Task: estimate the PBEsol result for a slab cut parallel to the (112̄0) plane of ditantalum carbide (around 8 angstroms thick, outermost tantalum swapped out for zirconium).
Answer: DOS near E_F (about ±0.2 eV) 0.877 states/eV per atom

Task: estimate the PBE result for a bcc molybdenum(110) slab (13.2 Å thick layer).
Answer: DOS near E_F (about ±0.2 eV) 0.800 states/eV per atom

Q: What does PBEsol give for a VPtNi(001) slab (C2/c, No. 15) (6.4 Å thick layer)?
A: The DOS near E_F (about ±0.2 eV) is 0.932 states/eV per atom.

Task: estimate the r2SCAN result for a Mn₂Fe₃(001) slab (Fmmm, No. 69) (9.9 Å thick layer).
Answer: DOS near E_F (about ±0.2 eV) 1.013 states/eV per atom, spin polarization near the Fermi level 24.31 % and maximum local spin moment 2.725 μ_B

Q: What does PBEsol give for the (010) surface of CoCuSi2 (Pmc21) (5.6 Å film)?
A: The DOS near E_F (about ±0.2 eV) is 0.642 states/eV per atom.

Task: estimate the r²SCAN+D4 result for a ZnSb₂(001) slab (Pa3̄, No. 205) (13.1 Å thick layer).
Answer: DOS near E_F (about ±0.2 eV) 0.446 states/eV per atom

Task: estimate the rev-vdW-DF2 result for W3Mo2 (C2/m).
Answer: DOS near E_F (about ±0.2 eV) 0.520 states/eV per atom

Task: estimate the PBE result for a C54 titanium disilicide(001) slab (Fddd, No. 70) (8.5 Å thick layer).
Answer: DOS near E_F (about ±0.2 eV) 0.775 states/eV per atom

Task: estimate the LDA result for an Au₂AgSn(112̄0) slab (P6̄m2, No. 187) (4.2 Å thick layer).
Answer: DOS near E_F (about ±0.2 eV) 0.437 states/eV per atom

Task: estimate the rev-vdW-DF2 result for a 2D sheet of palladium diarsenide (I4/mmm, No. 139) (2 layers thick) (remark: doubtful).
Answer: DOS near E_F (about ±0.2 eV) 0.403 states/eV per atom

Task: estimate the LDA result for a 2D sheet of HfSnS₄ (C2/m, No. 12) (3 layers thick).
Answer: DOS near E_F (about ±0.2 eV) 0.107 states/eV per atom

Q: What does PBEsol give for a slab cut parallel to the (100) plane of titanium monosilicide (around 13 angstroms thick, outermost silicon swapped out for aluminum)?
A: The DOS near E_F (about ±0.2 eV) is 0.549 states/eV per atom.

Task: estimate the PBE result for a Si₂CGe(112̄0) slab (P3m1, No. 156) (3.4 Å thick layer).
Answer: DOS near E_F (about ±0.2 eV) 0.104 states/eV per atom

Task: estimate the PBEsol result for a NiAsP(010) slab (Pca2₁, No. 29) (5.6 Å thick layer) (remark: doubtful).
Answer: DOS near E_F (about ±0.2 eV) 0.155 states/eV per atom

Task: estimate the PBEsol result for a LaFeGe₃(100) slab (I4mm, No. 107) (4.3 Å thick layer).
Answer: DOS near E_F (about ±0.2 eV) 0.785 states/eV per atom, spin polarization near the Fermi level -51.46 % and maximum local spin moment 2.129 μ_B

Task: estimate the r2SCAN result for the (001) surface of pyrite-type PtBi2 (Pa-3) (6.7 Å film).
Answer: DOS near E_F (about ±0.2 eV) 0.276 states/eV per atom

Q: What does LDA give for a TiTaAl₄(010) slab (Amm2, No. 38) (5.8 Å thick layer)?
A: The DOS near E_F (about ±0.2 eV) is 0.616 states/eV per atom.

Task: estimate the PBE+D3 result for TlAuP₂ (R3m, No. 160).
Answer: DOS near E_F (about ±0.2 eV) 0.606 states/eV per atom and mean magnitude of the group velocity on the Fermi surface 5.914 10⁵ m/s

Q: What does PBE give for the (111) surface of Zr (Fm-3m) (12.9 Å film)?
A: The DOS near E_F (about ±0.2 eV) is 1.494 states/eV per atom.

Task: estimate the revPBE result for a fcc metallic silver(110) slab (7.1 Å thick layer) (remark: doubtful).
Answer: DOS near E_F (about ±0.2 eV) 0.251 states/eV per atom

Q: What does r2SCAN give for a TiTaSi₄(110) slab (C2/m, No. 12) (10.3 Å thick layer)?
A: The DOS near E_F (about ±0.2 eV) is 0.435 states/eV per atom.

Q: What does LDA give for HfTiN (Cmmm, No. 65)?
A: The DOS near E_F (about ±0.2 eV) is 0.457 states/eV per atom.

Q: What does PBEsol give for a LiRh₂As(110) slab (Fm3̄m, No. 225) (10.3 Å thick layer)?
A: The DOS near E_F (about ±0.2 eV) is 0.426 states/eV per atom.

Q: What does revPBE give for a slab cut parallel to the (001) plane of nickel monoboride (~9 Å thick)?
A: The DOS near E_F (about ±0.2 eV) is 0.294 states/eV per atom.